Computed values

We ran GGA-PBE on NaBiHf2O6 (I-42m) (remark: doubtful: it includes the strain energy of another functional's geometry) and found that its ΔE$_f$ is -2.6 eV atom⁻¹.